First-principles data

- ordered Ba0.5Sr0.5F2 (space group Imma): HSE06@PBE theoretical band gap E_g 8.36 eV
- TiSi3O8 (space group R3m), R3m ordering, 50% unlike pairs: GGA-PBEsol theoretical band gap E_g 4.26 eV
- PbSnSbCl (space group R3m), +1% biaxial strain in the (0001) plane: r²SCAN energy relative to the unstrained structure 0.999 meV atom⁻¹, direction-averaged in-plane stress σ_ip (positive for tension) 0.517 GPa
- WC-type niobium mononitride (space group P-6m2), under biaxial strain of +3% in the (0001) plane: GGA-PBEsol average DOS within approximately ±0.2 eV of the Fermi level 0.145 states/eV per atom, energy relative to the unstrained structure 42.74 meV atom⁻¹, direction-averaged in-plane stress σ_ip (positive for tension) 20.56 GPa
- BaAlSiH (space group P3m1), under biaxial strain of +1% in the (0001) plane: rSCAN electron effective mass 0.28 m0
- LuScAl2O6 (lutetium scandium aluminum oxide) (space group P4/mmm): SevenNet-0 (machine-learned potential) lowest q = 0 optical phonon frequency ν_opt (minus sign if imaginary) -330.6 1/cm
- barium hexafluorotitanate (space group P2/m): r²SCAN (remark: doubtful) electron effective mass 1.45 m0
- YLuSi2O7 (space group C2): GGA-PBE theoretical band gap E_g 4.77 eV
- hcp tantalum metal: r²SCAN density 16.21 g cm⁻³, average nearest-neighbour interatomic distance 2.890 Å, cell parameter a 2.890 Å, lattice constant c 5.125 Å, ⟨d⟩ from the Ta site to its 12 NNs 2.974 Å [measured: Ta (Im-3m): density = 16.6 g/cm³ (bulk)]
- TiMo intermetallic (space group Cmmm): PET-OMat-S (machine-learned potential) (remark: without LO-TO splitting) highest Γ-point phonon frequency 221 1/cm
- WTiO4 (tungsten titanium oxide) (space group P2_1/c), ε_[100] = -1%, uniaxial: GGA-PBE d_max from Ti to its first coordination shell 2.039 Å, average Poisson strain 0.441 %
- TiGeSi2O8 (space group Immm), under biaxial strain of +1% in the (100) plane: GGA-PBEsol electron effective mass 0.95 m0
- TaNb2B2 (tantalum niobium boride) (space group P4/mbm), +4.5% (001) biaxial strain, out-of-plane dimension fixed: r²SCAN average nearest-neighbour interatomic distance 2.307 Å, shortest Ta nearest-neighbour distance 2.642 Å, d_max from Ta to its first coordination shell 2.901 Å
- BiTiO3 (bismuth titanium oxide) (space group Pm-3m), P = 4 GPa: GGA-PBE average DOS within approximately ±0.2 eV of the Fermi level 0.469 states/eV per atom
- Mn6AlSi (space group Pm-3), on the lattice of Mo6AlSi: r²SCAN total magnetic moment per atom 2.84 μB per atom
- ZrNbSiGe (space group Pmm2): GGA-PBE V/N 17.6 Å³ per atom